Computed values

amorphous In-Ga oxide (In:Ga = 1:5), Ga atom (bonded to 4 O; 3.65 Å from the defect) at an O vacancy holding two H (charge +2; as one H on metal and a hydroxyl; the missing O was bonded to 3 Ga; nearest metals Ga at 1.9 Å, Ga at 2.2 Å, Ga at 2.3 Å, In at 3.5 Å and Ga at 3.7 Å) | LAK on r²SCAN geometries (remark: such values missed their lab check; a learned potential made the glass) | quadrupole coupling C_Q of ⁷¹Ga 24.9 MHz
amorphous indium gallium zinc oxide with an atomic ratio of In:Ga:Zn = 2:3:1, Ga atom (bonded to 5 O; 3.20 Å from the defect) at interstitial H (charge -1; as a hydroxyl; nearest metals Ga at 2.4 Å, Zn at 2.6 Å, In at 2.8 Å, Ga at 3.0 Å and Ga at 3.1 Å) | HSE06 on r²SCAN geometries (remark: such values missed their lab check; a learned potential made the glass; metals trap two of the electrons, and in HSE06 such forms are almost never as stable as charge +1; includes a lasting rearrangement of the glass) | quadrupole coupling C_Q of ⁷¹Ga 19.0 MHz
amorphous ternary oxide containing gallium and zinc in a mole ratio of 2 to 1, Ga atom (bonded to 4 O at 1.84 to 1.89 Å) (the lower in coupling of 2 such), no defects, quench #4 | DFT (r2SCAN) (remark: such values missed their lab check; a learned potential made the glass) | quadrupole coupling C_Q of ⁷¹Ga 9.9 MHz | field-gradient asymmetry η 0.78
amorphous ternary oxide containing indium and gallium in a mole ratio of 1 to 2, Ga atom (bonded to 4 O at 1.83 to 1.85 Å), no defects, quench #6 | DFT (r2SCAN) (remark: such values missed their lab check; a learned potential made the glass) | quadrupole coupling C_Q of ⁷¹Ga 17.0 MHz | field-gradient asymmetry η 0.55
amorphous Ga2O3, Ga atom (bonded to 4 O at 1.82 to 1.86 Å) (the higher in coupling of 2 such), defect-free, quenched sample 8 | DFT (r2SCAN) (remark: such values missed their lab check; a learned potential made the glass) | quadrupole coupling C_Q of ⁷¹Ga -11.6 MHz | field-gradient asymmetry η 0.69
amorphous ternary oxide containing indium and gallium in a mole ratio of 2 to 1, Ga atom (bonded to 4 O; 2.64 Å from the defect) at interstitial H (charge +1; as a hydroxyl; nearest metals In at 2.5 Å, In at 2.6 Å, Ga at 2.6 Å, In at 3.0 Å and In at 3.3 Å) | DFT (r2SCAN) (remark: such values missed their lab check; a learned potential made the glass) | quadrupole coupling C_Q of ⁷¹Ga 5.9 MHz | field-gradient asymmetry η 0.67
amorphous indium gallium zinc oxide with an atomic ratio of In:Ga:Zn = 3:2:1, Ga atom (bonded to 4 O; 3.55 Å from the defect) at interstitial H (charge -1; as a hydroxyl; nearest metals In at 2.4 Å, Zn at 2.4 Å, In at 2.5 Å, Ga at 2.6 Å and In at 3.1 Å) | LAK on r²SCAN geometries (remark: such values missed their lab check; a learned potential made the glass; metals trap two of the electrons, and in HSE06 such forms are almost never as stable as charge +1) | quadrupole coupling C_Q of ⁷¹Ga 21.3 MHz
amorphous ternary oxide containing gallium and zinc in a mole ratio of 1 to 1, Ga atom (bonded to 4 O; 3.39 Å from the defect) at an O vacancy (charge 0; the missing O was bonded to 2 Ga and 1 Zn; nearest metals Zn at 1.4 Å, Ga at 1.7 Å, Ga at 3.0 Å, Ga at 3.1 Å and Ga at 3.4 Å) | DFT (r2SCAN) (remark: such values missed their lab check; a learned potential made the glass; the sign means little, as η is near 1) | quadrupole coupling C_Q of ⁷¹Ga -18.4 MHz | field-gradient asymmetry η 1
amorphous ternary oxide containing gallium and zinc in a mole ratio of 5 to 1, Ga atom (bonded to 4 O; 2.87 Å from the defect) at an O vacancy holding one H (charge -1; as H on metal; the missing O was bonded to 3 Ga; nearest metals Ga at 1.6 Å, Ga at 1.7 Å, Ga at 2.2 Å, Ga at 3.2 Å and Ga at 3.3 Å) | LAK on r²SCAN geometries (remark: such values missed their lab check; a learned potential made the glass; metals trap two of the electrons) | quadrupole coupling C_Q of ⁷¹Ga 22.3 MHz
a-InGaZnO<sub>4</sub> model prepared by cooling at 270 K/ps, Ga atom (bonded to 4 O; 3.39 Å from the defect) at two interstitial H from a split H2 (charge 0; as one H on metal and a hydroxyl; the metals nearest to either H are Zn at 1.7 Å, In at 2.1 Å, Zn at 2.5 Å, Zn at 2.5 Å and In at 2.7 Å) | HSE06 on r²SCAN geometries (remark: such values missed their lab check; a learned potential made the glass) | quadrupole coupling C_Q of ⁷¹Ga -17.6 MHz
amorphous In-Ga-Zn oxide (In:Ga:Zn = 2:1:2), Ga atom (bonded to 4 O; 3.30 Å from the defect) at an O vacancy with one H 2.9 Å away (charge -1; as H on metal; the missing O was bonded to 2 Ga and 1 Zn; the metals nearest to the vacant site are In at 2.1 Å, In at 2.1 Å, Zn at 2.2 Å, Zn at 3.3 Å and Ga at 3.4 Å) | HSE06 on r²SCAN geometries (remark: such values missed their lab check; a learned potential made the glass; it may ionize in a larger cell; metals trap two of the electrons, and in HSE06 such forms are almost never as stable as charge +1; includes a lasting rearrangement of the glass) | quadrupole coupling C_Q of ⁷¹Ga -20.4 MHz
amorphous indium gallium zinc oxide with an atomic ratio of In:Ga:Zn = 1:4:1, Ga atom (bonded to 4 O and 1 H; to 5 O without the defect; 1.78 Å from the defect) at an O vacancy holding two H (charge +2; as one H on metal and a hydroxyl; the missing O was bonded to 1 In, 1 Ga and 1 Zn; nearest metals Ga at 2.1 Å, Zn at 2.2 Å, In at 2.7 Å, Ga at 2.8 Å and Zn at 3.1 Å) | DFT (r2SCAN) (remark: such values missed their lab check; a learned potential made the glass) | quadrupole coupling C_Q of ⁷¹Ga 9.7 MHz | field-gradient asymmetry η 0.48
amorphous In-Ga-Zn oxide (In:Ga:Zn = 3:1:2), Ga atom (bonded to 4 O; 3.42 Å from the defect) at interstitial H (charge +1; as a hydroxyl; nearest metals Zn at 2.4 Å, Zn at 2.5 Å, Zn at 2.7 Å, Zn at 2.8 Å and Ga at 3.1 Å) | HSE06 on r²SCAN geometries (remark: such values missed their lab check; a learned potential made the glass) | quadrupole coupling C_Q of ⁷¹Ga 8.5 MHz
amorphous indium gallium zinc oxide with an atomic ratio of In:Ga:Zn = 1:3:6, Ga atom (bonded to 4 O; 3.56 Å from the defect) at an O vacancy (charge +2; the missing O was bonded to 1 Ga and 3 Zn; nearest metals Ga at 2.0 Å, Zn at 2.1 Å, Zn at 2.7 Å, Zn at 2.8 Å and Ga at 3.4 Å) | HSE06 on r²SCAN geometries (remark: such values missed their lab check; a learned potential made the glass) | quadrupole coupling C_Q of ⁷¹Ga 11.0 MHz
amorphous ternary oxide containing gallium and zinc in a mole ratio of 1 to 2, Ga atom (with a share of the trapped electrons; neighbours O at 1.90, 1.93 and 1.98 Å; nearest metal Zn at 2.46 Å; 1.5 Å from the defect) at an O vacancy (charge 0; the missing O was bonded to 1 Ga and 2 Zn; nearest metals Ga at 1.5 Å, Zn at 1.5 Å, Zn at 1.9 Å, Ga at 3.0 Å and Zn at 3.3 Å) | DFT (r2SCAN) (remark: such values missed their lab check; a learned potential made the glass) | quadrupole coupling C_Q of ⁷¹Ga -24.6 MHz | field-gradient asymmetry η 0.71
amorphous indium gallium zinc oxide with an atomic ratio of In:Ga:Zn = 1:3:2, Ga atom (bonded to 4 O; 3.66 Å from the defect) at an O vacancy holding two H (charge 0; as two H on metals; the missing O was bonded to 2 Ga and 2 Zn; nearest metals Zn at 1.9 Å, Ga at 2.0 Å, Ga at 2.1 Å, Zn at 2.4 Å and Zn at 3.4 Å) | HSE06 on r²SCAN geometries (remark: such values missed their lab check; a learned potential made the glass) | quadrupole coupling C_Q of ⁷¹Ga -17.7 MHz
amorphous ternary oxide containing gallium and zinc in a mole ratio of 1 to 5, Ga atom (with a share of the trapped electrons; neighbours O at 1.92, 2.01 and 2.02 Å; nearest metal Zn at 2.70 Å; 1.53 Å from the defect) at an O vacancy holding one H (charge -1; as H on metal; the missing O was bonded to 1 Ga and 2 Zn; nearest metals Ga at 1.5 Å, Zn at 1.5 Å, Zn at 1.9 Å, Zn at 3.1 Å and Zn at 3.2 Å) | HSE06 on r²SCAN geometries (remark: such values missed their lab check; a learned potential made the glass; it may ionize in a larger cell; metals trap two of the electrons, and in HSE06 such forms are almost never as stable as charge +1) | quadrupole coupling C_Q of ⁷¹Ga -28.7 MHz | field-gradient asymmetry η 0.23
amorphous ternary oxide containing indium and gallium in a mole ratio of 3 to 1, Ga atom (with a share of the trapped electrons; neighbours O at 1.84, 1.94 and 1.95 Å; nearest metal Ga at 2.56 Å; 1.67 Å from the defect) at an O vacancy (charge 0; the missing O was bonded to 2 In and 2 Ga; nearest metals Ga at 1.5 Å, Ga at 1.7 Å, In at 2.5 Å, In at 2.7 Å and In at 3.6 Å) | DFT (r2SCAN) (remark: such values missed their lab check; a learned potential made the glass) | quadrupole coupling C_Q of ⁷¹Ga -18.9 MHz | field-gradient asymmetry η 0.76
amorphous In-Ga-Zn oxide (In:Ga:Zn = 1:1:2), Ga atom (bonded to 4 O; 2.30 Å from the defect) at an O vacancy with one H 3.7 Å away (charge -1; as H on metal; the missing O was bonded to 2 Ga and 1 Zn; the metals nearest to the vacant site are Zn at 1.4 Å, In at 1.9 Å, Zn at 2.3 Å, Ga at 3.0 Å and Zn at 3.3 Å) | HSE06 on r²SCAN geometries (remark: such values missed their lab check; a learned potential made the glass; metals trap two of the electrons, and in HSE06 such forms are almost never as stable as charge +1) | quadrupole coupling C_Q of ⁷¹Ga 22.7 MHz
amorphous ternary oxide containing indium and gallium in a mole ratio of 1 to 1, Ga atom (bonded to 5 O; 3.86 Å from the defect) at interstitial H (charge -1; as H on metal; nearest metals In at 1.8 Å, In at 2.1 Å, Ga at 2.7 Å, In at 3.2 Å and Ga at 3.4 Å) | HSE06 on r²SCAN geometries (remark: such values missed their lab check; a learned potential made the glass; usually not the lowest form at this charge; includes a lasting rearrangement of the glass) | quadrupole coupling C_Q of ⁷¹Ga 19.5 MHz
amorphous indium gallium zinc oxide with an atomic ratio of In:Ga:Zn = 3:1:1, Ga atom (bonded to 5 O; 3.22 Å from the defect) at an O vacancy with one H 2.7 Å away (charge -1; as H on metal; the missing O was bonded to 2 In and 1 Ga; the metals nearest to the vacant site are In at 1.5 Å, Ga at 1.7 Å, In at 2.9 Å, Zn at 3.2 Å and In at 3.3 Å) | HSE06 on r²SCAN geometries (remark: such values missed their lab check; a learned potential made the glass; metals trap two of the electrons, and in HSE06 such forms are almost never as stable as charge +1; includes a lasting rearrangement of the glass) | quadrupole coupling C_Q of ⁷¹Ga -16.3 MHz
amorphous In-Ga-Zn oxide (In:Ga:Zn = 2:1:3), Ga atom (bonded to 4 O; to 5 O without the defect; 2.15 Å from the defect) at an O vacancy (charge 0; the missing O was bonded to 2 In, 1 Ga and 1 Zn; nearest metals In at 1.7 Å, Zn at 1.9 Å, Ga at 2.1 Å, In at 2.7 Å and Zn at 3.7 Å) | HSE06 on r²SCAN geometries (remark: such values missed their lab check; a learned potential made the glass) | quadrupole coupling C_Q of ⁷¹Ga 26.4 MHz